Compound	Space group	Theory	Result
La3Sn	I4/mmm	DFT-r2SCAN	spectral width of the indefinite-permittivity range 0.00 eV; ⟨ε_2^inter⟩ (800–2500 nm) 46
Pd3Pt2Au	P4/mmm	DFT-r2SCAN	D(E_F) 1.29 per eV per atom
La6Si2AsI3	C2/m	r2SCAN+rVV10	unscreened intraband plasma energy 3.02 eV; smallest principal value of unscreened ħω_p 1.79 eV; lowest bulk plasmon energy 11.86 eV; absorptance averaged over the solar spectrum in the opaque limit 62 %; daylight transmittance of a 10 nm film 57 %; spectral width of the indefinite-permittivity range 0.52 eV
Mg4Pt5Ga	P4/mmm	DFT-r2SCAN	unscreened intraband plasma energy 6.05 eV; smallest principal value of unscreened ħω_p 5.88 eV; lowest bulk plasmon energy 15.70 eV; localized surface plasmon resonance quality factor −ε_1/ε_2 at 633 nm 0.50; absorptance averaged over the solar spectrum in the opaque limit 33 %; daylight transmittance of a 10 nm film 29 %